Computed values

We ran DFT (PBEsol) on MgLuYAl in F-43m (on the lattice of MgLaYAl) and found that its density of states within about 0.2 eV of the Fermi level is 0.630 states/eV per atom and its mean Fermi velocity is 3.975 10⁵ m/s. We ran DFT (PBEsol) on CaCuGe<sub>2</sub>Zn in I-4m2 and found that its density of states within about 0.2 eV of the Fermi level is 0.195 states/eV per atom, its shear modulus (Hill average) is 46.26 GPa, its Young's modulus (Hill average) is 116.0 GPa, its elastic constant C11 is 151.7 GPa, its elastic constant C12 is 29.51 GPa and its elastic constant C13 is 46.48 GPa. We ran r2SCAN-L on MoTi in Fd-3m and found that its density of states within about 0.2 eV of the Fermi level is 1.641 states/eV per atom and its mean Fermi velocity is 3.684 10⁵ m/s. When CaInAlCl5F in P1 is calculated with DFT (r2SCAN), the mean electronic relative permittivity is 2.996 and the long-wavelength refractive index (mean over directions) is 1.731. We ran PBEsol on HSE06 bands + SOC on BeZn2S2Se in I-4m2 and found that its electron mobility at 300 K (mean over directions) is 458.6 cm²/(V s), its electron mobility at 300 K (in the basal plane) is 458.6 cm²/(V s), its electron mobility at 300 K (along c) is 458.6 cm²/(V s), its hole mobility at 300 K (mean over directions) is 86.84 cm²/(V s), its hole mobility at 300 K (in the basal plane) is 97.43 cm²/(V s) and its hole mobility at 300 K (along c) is 65.65 cm²/(V s). We ran DFT (r2SCAN) on SrScPt2Ga2 in P-3m1 and found that its resistivity from phonons at 300 K (in the basal plane) is 17.50 μΩ cm, its resistivity from phonons at 300 K (along c) is 66.83 μΩ cm, its electron-phonon coupling constant λ is 0.436 and its electrons' mean free path at 300 K is 6.121 nm. When Ga<sub>2</sub>P<sub>2</sub>Sr in R-3m is calculated with PET-OMat-S (machine-learned potential), the lowest optical phonon at the zone centre (negative if imaginary) is 84.57 cm⁻¹. When KSrSb in P4/nmm is calculated with PET-OMat-S (machine-learned potential), the volume is 44.6 Å³/atom. We ran hybrid DFT (HSE06) on MgP<sub>4</sub> in P2<sub>1</sub>/c and found that its calculated band gap is 1.21 eV. When PbTi<sub>2</sub>Zn in P4/mmm is calculated with DFT (r2SCAN), the density is 8.629 g/cm³, the mean distance to the nearest neighbour is 2.902 Å, the lattice constant a is 4.104 Å, the lattice constant c is 4.208 Å and the mean distance from the Pb site to its 12 nearest neighbours is 2.927 Å. When MgPb<sub>2</sub>Se<sub>4</sub>Sn in P2/m (+2.25% uniaxial strain along [010], other dimensions held) is calculated with DFT (r2SCAN), the mean distance to the nearest neighbour is 2.928 Å, the shortest distance from Se to its first shell of neighbours is 2.825 Å and the longest distance from Se to its first shell of neighbours is 3.154 Å. When As<sub>4</sub>SiSnZn<sub>2</sub> in I-4 is calculated with r2SCAN-L, the formation energy is -0.23 eV/atom. When SiTiZn<sub>2</sub> in P4/mmm is calculated with DFT (PBEsol), the resistivity at 300 K is 7.9 μΩ cm. When NbV in Imma is calculated with r2SCAN+D3(BJ), the density of states within about 0.4 eV of the Fermi level is 1.518 states/eV per atom. We ran r2SCAN-L on ZrWMo in I4mm and found that its volume is 17.8 Å³/atom. When Cu<sub>3</sub>Si<sub>2</sub>Sr in P6/mmm (on the lattice of SrPt3Si2) is calculated with hybrid DFT (HSE06), the calculated band gap is 0.00 eV. We ran DFT (PBEsol) on Rb₂LiAlCl₆ in Fm3̄m, cubic and found that its shear modulus (Hill average) is 15.18 GPa, its Young's modulus (Hill average) is 38.30 GPa, its elastic constant C11 is 41.81 GPa, its elastic constant C12 is 19.21 GPa and its elastic constant C44 is 18.51 GPa. We ran r2SCAN+rVV10 on Cl<sub>3</sub>NaSn in Cmc2<sub>1</sub> and found that its volume is 27.4 Å³/atom. When PbSnTe<sub>2</sub> in R-3m is calculated with hybrid DFT (HSE06), the calculated smallest direct gap is 0.669 eV. We ran HISS on MoV<sub>5</sub> in P-3m1 (remark: doubtful: it relaxed to a cell whose proportions differ from the given one's by over 8%) and found that its volume is 13.3 Å³/atom. When C<sub>2</sub>N<sub>2</sub>NiSSe in Cm is calculated with r2SCANh (remark: doubtful: it includes the strain energy of another functional's geometry), the energy of mixing from NiC2N2S2 and NiC2N2Se2 in the C2/m structure is 2.802 meV/atom. We ran DFT (r2SCAN) on Al<sub>4</sub>N<sub>3</sub>P in P-43m and found that its formation energy is -1.10 eV/atom. We ran DFT (PBEsol) on TiPtNiZn in I-4m2 (-2.25% uniaxial strain along [100]) and found that its volume is 13.3 Å³/atom. When CuSSe<sub>2</sub>SnY in Cc is calculated with SevenNet-l3i5 (machine-learned potential), the volume is 24.0 Å³/atom. We ran HISS on InV<sub>2</sub> in I4/mmm (+3% uniaxial strain along [001]) and found that its calculated band gap is 0.00 eV. We ran DFT (LDA) on Au<sub>2</sub>CuInPd in P3m1 and found that its density of states within about 0.2 eV of the Fermi level is 0.409 states/eV per atom. When NbPdGe in P63mc is calculated with PET-MAD-S 1.6 (machine-learned potential), the formation energy is -0.39 eV/atom. When As<sub>7</sub>Ga<sub>6</sub>In in I-4m2 is calculated with DFT (r2SCAN), the lattice constant a is 4.050 Å, the lattice constant c is 40.16 Å, the density is 5.333 g/cm³ and the mean distance to the nearest neighbour is 2.471 Å. We ran DFT (r2SCAN) on IrMnTe in F-43m and found that its calculated band gap is 0.00 eV. When MgP<sub>2</sub>Sr<sub>2</sub> in Cmc2<sub>1</sub> is calculated with PET-MAD-S 1.6 (machine-learned potential), the volume is 27.0 Å³/atom. When Ge<sub>4</sub>VW in C2/m is calculated with DFT (PBEsol), the volume is 14.6 Å³/atom. We ran hybrid DFT (HSE06) on BaK<sub>2</sub>O<sub>8</sub>W<sub>2</sub> in R-3m and found that its calculated band gap is 6.44 eV.